Computed values

With CCSD(T)//ωB97X-D3(BJ), we obtain for the process LuI2(g) + e⁻ → LuI(g) + I⁺(g) + 2e⁻ (remark: not checked against measurements; includes a large, rough spin-orbit shift) an E_th (thermochemical, 0 K) of 13.23 eV.
With B2GP-PLYP-D3(BJ)//ωB97X-D3(BJ), we obtain for the gas-phase dissociative electron attachment e⁻ + Ta(NtBu)(OH)2 → Ta(NtBu)(OH)⁻ + OH (remark: not checked against measurements) an E_th (thermochemical, 0 K) of 4.63 eV.
With B2GP-PLYP-D3(BJ)//ωB97X-D3(BJ), we obtain for the gas-phase dissociative ionization e⁻ + PMe2(OtBu) → PMe2⁺ + OtBu + 2 e⁻ (remark: not checked against measurements) an E_th (thermochemical, 0 K) of 11.58 eV.
Calculations on the gas-phase dissociative electron attachment e⁻ + Hacac → CH3C(OH)CHCO⁻ (rearranged) + CH3 (parent molecule: acetylacetone (enol)) with CCSD(T)//ωB97X-D3(BJ) (remark: not checked against measurements) yield an E_th (thermochemical, 0 K) of 0.97 eV.
With CCSD(T)//ωB97X-D3(BJ), we obtain for the gas-phase ion-pair formation e⁻ + AlMe(NHtBu) → AlMe⁺ + NHtBu⁻ + e⁻ (remark: not checked against measurements) an E_th (thermochemical, 0 K) of 9.74 eV.
With B2GP-PLYP-D3(BJ)//ωB97X-D3(BJ), we obtain for the loss of I⁻ from SnBrI on gas-phase electron attachment to leave neutral SnBr (remark: not checked against measurements) an E_th (thermochemical, 0 K) of -0.17 eV.
Calculations on the gas-phase electron-impact dissociative ionization e + ReO2H → Re(O)H⁺ + O + 2e with CCSD(T)//ωB97X-D3(BJ) (remark: not checked against measurements; a ground state's spin is unsure) yield an E_th (thermochemical, 0 K) of 15.25 eV.
Calculations on the gas-phase dissociative ionization e⁻ + Co(allyl)(CO) → Co(allyl)⁺ + CO + 2 e⁻ with PBE0-D3(BJ)//ωB97X-D3(BJ) (remark: not checked against measurements) yield an E_th (thermochemical, 0 K) of 8.62 eV.